Q: What does PBE give for the (110) fluorite-type CoSi2 surface [Fm-3m] (7.6 Å film)?
A: The calculated bandgap is 0.00 eV.

Task: estimate the PBE0@PBE result for the (010) Ta2O5 surface [Pmmn] (6.6 Å film).
Answer: calculated bandgap 4.41 eV
As measured, bulk Ta2O5 (phase not stated) has a band gap of 4.0 eV.

Task: estimate the PBE result for the (010) LuSc2N3 surface [Immm] (9.2 Å film).
Answer: CBM depth below vacuum 3.21 eV

Task: estimate the rev-vdW-DF2 result for a neutral Te interstitial in WCrTe4 [P-6m2] (24-atom cell).
Answer: maximum host-atom displacement 1.760 angstrom

Task: estimate the PBEsol result for HfWO5 [Pmc21].
Answer: average high-frequency dielectric constant 3.811 and direction-averaged n(0) 1.952

Task: estimate the PBE+D3 result for the (11-20) CdHgSeTe surface [R3m] (8.9 Å film).
Answer: valence band maximum below the vacuum level 5.17 eV

Q: What does PBE give for TlInP2 [R3m]?
A: The compression modulus is 52 GPa.

Q: What does vdW-DF-C09 give for a sheet of TaSnSe4 [P2/m] (1 layer)?
A: The electron work function is 5.58 eV.

Task: estimate the PBEsol result for a 2D sheet of Sb4SSe2Te3.
Answer: calculated largest energy gap near the Fermi level 0.558 eV and calculated energy gap between occupied and unoccupied states 0.558 eV

Q: What does revPBE give for K2TaBiO6 [Fm-3m] (remark: doubtful: it includes the strain energy of another functional's geometry)?
A: The E_mix (ref. KTaO3 and KBiO3, both Pm-3m) is 10.25 meV/atom.

Q: What does PBEsol give for InAlSb2 [P3m1]?
A: The volume per atom is 31.9 Å³/atom.

Q: What does vdW-DF-cx give for a sheet of Sc2BiSbSe4Te2 [Cm] (1 layer) (remark: doubtful)?
A: The valence band maximum below the vacuum level is 4.65 eV.

Task: estimate the rVV10 result for a 2D sheet of C [R-3m] (3 layers).
Answer: cleaving energy 0.42 J m-2

Task: estimate the PBEsol result for a neutral tantalum vacancy (VTa) in α-Ta2C [P-3m1] (27-atom cell, Ta-rich).
Answer: ΔE_f 5.41 eV

Q: What does r²SCAN+D3(BJ)-ATM give for the (010) surface of LaTaO4 [P2/c] (5.7 Å film)?
A: The CBM depth below vacuum is 2.19 eV.

Q: What does PET-OMat-S (machine-learned potential) give for FeCo2Pt [C2/m] (remark: without LO-TO splitting)?
A: The highest phonon wavenumber at q = 0 (without LO–TO splitting) is 264 cm⁻¹.

Q: What does PET-OMat-S (machine-learned potential) give for MgCd3Te4 [R3m]?
A: The volume per atom is 35.9 Å³/atom.

Q: What does MACE-MPA-0 (machine-learned potential) give for GeSiO4 [P2_1/c]?
A: The compression modulus is 243 GPa.

Task: estimate the PBEsol result for neutral antisite selenium on the mercury sublattice (SeHg) in defect chalcopyrite HgGa2Se4 [I-4] (35-atom cell).
Answer: mean radial displacement of the defect's first coordination shell (positive outward) 0.044 angstrom and maximum host-atom displacement 0.188 angstrom

Task: estimate the MACE-MPA-0 (machine-learned potential) result for a neutral Mg vacancy (site 3 of 3) in Mg5Se2Te3 [C2/m] (40-atom cell, from the pure elements).
Answer: ΔE_f 2.23 eV

Q: What does PBE give for lead substituting for indium (PbIn) (next to 1 As and 3 P) in In3Al2P2As3 [Cm] (1 in 9)?
A: The calculated energy gap between occupied and unoccupied states is 0.000 eV.

Q: What does PW91 give for sulfur substituting for tin (SSn) in SiSn [Pmma] (1 in 16)?
A: The DOS within ~0.4 eV of E_F is 0.151 states/eV per atom.

Q: What does HSE06 give for HfTi3O8 [C222]?
A: The calculated bandgap is 3.76 eV.

Q: What does PET-MAD-S 1.6 (machine-learned potential) give for LaTiSi2 [Pmc2_1]?
A: The Voigt–Reuss–Hill shear modulus is 40.28 GPa and the Hill Young's modulus E_H is 102.6 GPa.